We ran RPBE ΔSCF on r2SCAN+rVV10 geometries on a surface W atom (bonded to 10 W, and to N of the adsorbate; 0.1 Å above the adsorbate-free surface's top heavy atom; one of 4 alike) beside reacted Ta(NMe2)5 (split into C8H24N4Ta (on W) and C2H6N (on W)) on bare W(110) (coverage 0.88 per nm²) (remark: its lab check passed, but had no case like this; other products may be lower) and found that its Fermi-referenced W 4f7/2 XPS binding energy calibrated to a single measured peak is 31.23 eV and its XPS chemical shift of W 4f7/2 from the substrate component is -0.16 eV.